{"compound": "VOF3", "space_group": "Imm2", "method": "r2SCAN+rVV10", "formation energy [eV per atom]": -2.87}
{"compound": "ZnAlAsS", "space_group": "Pmn21, #31", "method": "r2SCAN", "formation energy [eV per atom]": -0.80}
{"compound": "TlNbO3", "space_group": "Amm2, #38", "method": "r2SCAN", "formation energy [eV per atom]": -2.27}
{"compound": "AgMg4In4SnTe12", "space_group": "C2", "method": "r2SCAN+rVV10", "formation energy [eV per atom]": -0.54}
{"compound": "CaLaAlGeO6", "space_group": "R3, #146", "method": "r2SCAN", "formation energy [eV per atom]": -3.05}
{"compound": "ordered Mg0.25Cd0.25Zn0.5BeTe2", "space_group": "P-4, #81", "method": "r2SCAN", "formation energy [eV per atom]": -0.55}
{"compound": "TlIn2(BO3)3", "space_group": "C2/c, #15", "method": "r2SCAN+rVV10", "formation energy [eV per atom]": -2.14}
{"compound": "Y7ScO12", "space_group": "C2/c, #15", "method": "r2SCAN", "formation energy [eV per atom]": -3.86}
{"compound": "Si3O6S", "space_group": "P21, #4", "method": "r2SCAN", "formation energy [eV per atom]": -2.70}
{"compound": "NaLiCdTe2", "space_group": "Cmc21, #36", "method": "r2SCAN+rVV10", "formation energy [eV per atom]": -0.88}
{"compound": "CsSr3Nb4O13", "space_group": "P4/mmm", "method": "r2SCAN", "formation energy [eV per atom]": -3.09}
{"compound": "PdSe", "space_group": "P42/mmc, #131", "method": "HSE06", "formation energy [eV per atom]": -0.49}
{"compound": "Na3ErI6", "space_group": "C2, #5", "method": "r2SCAN+rVV10", "formation energy [eV per atom]": -1.51}
{"compound": "La4CuAl3O12", "space_group": "R-3", "method": "r2SCAN", "formation energy [eV per atom]": -3.25}
{"compound": "CsCu2NbSe2S2", "space_group": "Cc", "method": "r2SCAN+rVV10", "formation energy [eV per atom]": -0.96}
{"compound": "LiAl3P2Te2", "space_group": "P-4m2, #115", "method": "r2SCAN+rVV10", "formation energy [eV per atom]": -0.73}